## clean (100) surface of TiN, reaction C8H17S* + H2 → OctSH + H* at a full inhibitor layer of 1-octanethiol (bound by OctSH → C8H17S* + ½ H2; 5.6 per nm²), A = 1.78 nm² per cell
r2SCAN+rVV10 results
Bader partial charge on the reacting S atom in the transition-state structure: -0.35 e

## OH-terminated amorphous HfO₂ (6.7 OH nm⁻²), reaction MoOCl4 → MoOCl4* (in which the surface's O-H bond parts), A = 1.19 nm² per cell
rev-vdW-DF2//r2SCAN+rVV10 results
remark: not checked against measurements; one patch of a glass that a learned potential made; other bonds change too
E(adsorbed products) − E(separated reactants): -1.95 eV

## OH-terminated amorphous Al₂O₃ (7.2 OH nm⁻²), reaction [C2H3O2]* + Mo(PhEt)2 → [C2H3O2]Mo(PhEt)* + PhEt (Mo(PhEt)2 = bis(ethylbenzene)molybdenum) at a full inhibitor layer of acetic acid (bound by AcOH + OH* → C2H3O2* + H2O; 5.4 per nm²), 1.11 nm² slab cell, gas phase at 10 Pa
transition-state theory on r2SCAN+rVV10 results
remark: not checked against measurements; an unconfirmed saddle; one patch of a glass that a learned potential made; the reference layer relaxed to a lower form; the slab has a lower form; with estimated vibrations
log10 of the net rate per site in s⁻¹ at 150 °C, ignoring competing reactions: -9.8

## SiOCH, modeled as methylated amorphous SiO₂ with 2.8 Si-CH₃ and 1.4 OH per nm², trihydrido(trimethylamine)aluminium adsorbed on a full inhibitor layer of (dimethylamino)trimethylsilane (bound by SiMe3(NMe2) + H* → SiC3H9* + C2H7N; 0.7 per nm²), A = 1.45 nm² per cell
transition-state theory on ωB97M-V//r2SCAN+rVV10 results
remark: not checked against measurements; one patch of a glass that a learned potential made; the slab may have a lower form; with estimated vibrations
Arrhenius activation energy of molecular desorption at 250 °C: 0.48 eV
log10(k_des/s⁻¹) for molecular desorption at 150 °C: 10.7
log10(k_des/s⁻¹) for molecular desorption at 250 °C: 11.8
log10(k_des/s⁻¹) for molecular desorption at 350 °C: 12.5